Calculated properties

r²SCAN predicts that BaCu2NiSr (#63) has a shear modulus of 15 GPa and a Young's modulus of 35 GPa. r²SCAN gives Cu7Si2 (#63) a shear modulus of 54 GPa and a Young's modulus of 147 GPa. r²SCAN gives HfN6Ta2Th (#26) a shear modulus of 106 GPa and a Young's modulus of 276 GPa. r²SCAN predicts that CoFeH (#10) has a shear modulus of 33 GPa and a Young's modulus of 85 GPa.